With PBEsol, we obtain for the La-Pd-Sn compound LaPd4Sn2 in No. 136 a density of states N(E) averaged over approximately E_F ± 0.4 eV of 0.576 states/eV per atom, a Voigt–Reuss–Hill shear modulus of 37.96 GPa, a VRH-averaged elastic modulus E of 103.5 GPa, an elastic modulus C11 of 141.8 GPa, an elastic modulus C12 of 109.1 GPa and an elastic modulus C13 of 115.7 GPa. Calculations on Ru substituting for Pt in B20 PtAl in P213 (1 in 16) with AM05 yield a density of states N(E) averaged over approximately E_F ± 0.4 eV of 0.331 states/eV per atom. Calculations on niobium tungsten chromium nitride (NbW4CrN6) in No. 187 with OFR2 (remark: not the ground state) yield a density of states N(E) averaged over approximately E_F ± 0.4 eV of 0.517 states/eV per atom, a spin polarization near the Fermi level of 27.74 % and a maximum local spin moment of 2.246 μB. With HSE06, we obtain for Sn-site In (InSn) in calcium palladium tin silicide (Ca2Pd4SnSi3) in No. 115 (on 1 of 4 sublattice sites) a density of states N(E) averaged over approximately E_F ± 0.4 eV of 0.371 states/eV per atom. Calculations on a neutral Pt-on-Al antisite in PtAl4Si in P4/mmm (24-atom cell) with LDA yield a density of states N(E) averaged over approximately E_F ± 0.4 eV of 0.312 states/eV per atom. With PBEsol, we obtain for the Ti-V-Rh compound Ti6VRh5 in No. 65 a density of states N(E) averaged over approximately E_F ± 0.4 eV of 0.904 states/eV per atom, a Voigt–Reuss–Hill shear modulus of 62.00 GPa, a VRH-averaged elastic modulus E of 168.8 GPa, a Poisson's ratio from the Hill-averaged bulk and shear moduli of 0.361, an aggregate compressional wave velocity V_P of 5.880 km/s and a polycrystalline transverse sound velocity of 2.744 km/s. Calculations on Mo10B5C in No. 3 (near configuration) with r2SCAN yield a density of states N(E) averaged over approximately E_F ± 0.4 eV of 0.508 states/eV per atom. Calculations on the Hf-Zn-Ga compound Hf4ZnGa in No. 124 with r2SCAN yield a density of states N(E) averaged over approximately E_F ± 0.4 eV of 1.031 states/eV per atom. Calculations on Mo on a lattice site (MoNb) (16-fold site) in niobium (Nb) in No. 194 (on 1 of 36 sublattice sites) with r2SCAN yield a density of states N(E) averaged over approximately E_F ± 0.4 eV of 0.764 states/eV per atom. Calculations on B2 RuAl in Pm-3m with PBEsol yield a density of states N(E) averaged over approximately E_F ± 0.4 eV of 0.745 states/eV per atom. Calculations on chromium vanadium telluride (Cr4VTe8) in No. 164 with N12 yield a density of states N(E) averaged over approximately E_F ± 0.4 eV of 0.643 states/eV per atom, a spin polarization near the Fermi level of 52.73 % and a maximum local spin moment of 2.762 μB. Calculations on hafnium zirconium niobium nitride (Hf3Zr3NbN8) in No. 166 with HSE06 yield a density of states N(E) averaged over approximately E_F ± 0.4 eV of 0.256 states/eV per atom. With r2SCAN, we obtain for the Sr-Au-Ag compound Sr5Au2Ag in No. 69 a density of states N(E) averaged over approximately E_F ± 0.4 eV of 0.626 states/eV per atom. Calculations on a neutral Ce monovacancy (VCe) in cerium osmium silicide (CeOsSi3) in No. 107 (25 atoms per supercell) with mBEEF yield a density of states N(E) averaged over approximately E_F ± 0.4 eV of 0.935 states/eV per atom. With r2SCAN, we obtain for a neutral Ge-on-Mn antisite in YCuMnGe2 in I-4m2 (25-atom cell) a density of states N(E) averaged over approximately E_F ± 0.4 eV of 0.375 states/eV per atom, a spin polarization near the Fermi level of -33.47 %, a net μ_spin per cell of 13.58 μB and a maximum local spin moment of 3.526 μB. Calculations on the Fe-Pd-Ni compound Fe4PdNi5 in No. 47 with LDA yield a density of states N(E) averaged over approximately E_F ± 0.4 eV of 1.044 states/eV per atom, a spin polarization near the Fermi level of -26.09 % and a maximum local spin moment of 2.587 μB. With r2SCAN, we obtain for palladium gallium germanide (Pd4Ga3Ge) in No. 146 a density of states N(E) averaged over approximately E_F ± 0.4 eV of 0.225 states/eV per atom. With r2SCAN+rVV10, we obtain for Te-site As (AsTe) (site 4 of 4) in niobium tungsten molybdenum telluride (NbWMo2Te8) in No. 187 (on 1 of 32 sublattice sites) (remark: doubtful: the cells may differ in a second way, such as a distortion that only some of them made, so their differences needn't come from the stated change) a density of states N(E) averaged over approximately E_F ± 0.4 eV of 0.363 states/eV per atom. Calculations on the Au-Cu-Sn compound Au3CuSn3 in No. 148 with HSE06 yield a density of states N(E) averaged over approximately E_F ± 0.4 eV of 0.290 states/eV per atom. Calculations on In-site Sb (SbIn) (11-fold site) in Pd-In compound Pd2In3 in No. 164 (on 1 of 18 sublattice sites) with r2SCAN-L (remark: doubtful) yield a density of states N(E) averaged over approximately E_F ± 0.4 eV of 0.309 states/eV per atom. With N12, we obtain for Ba3Sr2Al5Sn in P-6m2 a density of states N(E) averaged over approximately E_F ± 0.4 eV of 0.531 states/eV per atom. Calculations on In-site Zn (ZnIn) in Au-In-Bi compound Au3InBi2 in No. 12 (on 1 of 6 sublattice sites) with r2SCAN (remark: doubtful) yield a density of states N(E) averaged over approximately E_F ± 0.4 eV of 0.312 states/eV per atom. With HSEsol, we obtain for FeIr2 in P-3m1 a density of states N(E) averaged over approximately E_F ± 0.4 eV of 0.713 states/eV per atom, a spin polarization near the Fermi level of -3.11 % and a maximum local spin moment of 3.403 μB. With r2SCAN+D4, we obtain for Ga-site Li (LiGa) (site 1 of 2) in Mg-Ga compound MgGa3 in No. 139 (dopant: Li, 6.67%) a density of states N(E) averaged over approximately E_F ± 0.4 eV of 0.332 states/eV per atom.